Within HSE06, O14P5Sb3 [P-1] is found to have a calculated minimum direct band gap of 3.913 eV. ScIn3Se4Te2 [Cm] was studied in HSE06+D3(BJ), where its calculated minimum direct band gap equals 0.506 eV. Within HSE06, BaSn2 [Pnma] (remark: doubtful) is found to have a calculated minimum direct band gap of 0.612 eV. Al4AsGaP4 [R3m] was studied in HSE06, where its calculated minimum direct band gap equals 2.749 eV. CClN [I4mm] (at 1.5 GPa) was studied in DD-PBE0, where its calculated minimum direct band gap equals 8.946 eV. Within HSE06, Ba2O10P2U [C2/m] (biaxially strained by +2.25% in the (100) plane) is found to have a calculated minimum direct band gap of 4.336 eV, a ΔE vs. the undeformed cell of 3.789 meV/atom and a ⟨σ∥⟩ (tension positive) of 1.617 GPa. Within evGW0@r2SCAN, Ge2I6Sr [C2/m] (biaxially strained by -1% in the (001) plane) is found to have a calculated minimum direct band gap of 3.615 eV. Li3NbS2Se2 [Cmm2] (biaxially strained by -1.6% in the (100) plane) was studied in r2SCANh, where its calculated minimum direct band gap equals 3.728 eV. AuCuO [P21/m] (+1% biaxial strain in the (100) plane, other dimensions held) was studied in r2SCAN, where its calculated minimum direct band gap equals 0.315 eV. Within GW (G₀W₀@r2SCAN), Al2Se5Sr2 [Ima2] is found to have a calculated minimum direct band gap of 1.392 eV. O7SiSr3Ti [I4mm] was studied in HSEsol, where its calculated minimum direct band gap equals 3.709 eV. Al4Ga2N3P3 [Cm] (biaxially strained by +2% in the (100) plane) was studied in HSE06, where its calculated minimum direct band gap equals 1.287 eV, its ΔE vs. the undeformed cell equals 9.445 meV/atom and its ⟨σ∥⟩ (tension positive) equals 4.950 GPa.